First-principles data

SiC in F$\bar{4}$3m, stretched along [100] with all other stress components relaxed to a constant 2 GPa hydrostatic tension, stress and strain in excess of their hydrostatic values; r2SCAN; lateral strain ε$_{lat}$ normal to the plane containing the load axis and [010] at 15% longitudinal tensile strain: -2.0 %; lateral strain ε$_{lat}$ normal to the plane containing the load axis and [010] at 17.5% longitudinal tensile strain: -2.1 %; lateral strain ε$_{lat}$ normal to the plane containing the load axis and [010] at 20% longitudinal tensile strain: -2.1 %; lateral strain ε$_{lat}$ normal to the plane containing the load axis and [010] at 22.5% longitudinal tensile strain: -2.0 %; lateral strain ε$_{lat}$ normal to the plane containing the load axis and [010] at 25% longitudinal tensile strain: -1.8 %; lateral strain ε$_{lat}$ normal to the plane containing the load axis and [010] at 27.5% longitudinal tensile strain: -1.5 %